First-principles data

Task: estimate the rev-vdW-DF2 result for Pd-doped Ru(10-10) (one substitutional dopant, site 0.7 Å below the surface).
Answer: perpendicular height of palladium measured from the outermost atoms of the clean surface -0.56 angstrom, shift of Pd from its lattice site 0.13 angstrom, nearest Pd–Ru separation 2.66 angstrom, Bader charge on Pd -0.29 e and max. host atom displacement 0.07 angstrom